{"formula": "ZnICl", "sg": "Pmm2", "xc": "r²SCAN+rVV10", "mass density [g/cm³]": 4.24, "energy of cohesion [eV/atom]": 2.49}
{"formula": "TiNb₃O₆", "sg": "R-3", "xc": "r²SCAN", "mass density [g/cm³]": 5.37, "energy above the convex hull of competing phases [meV per atom]": -65, "energy of cohesion [eV/atom]": 6.89}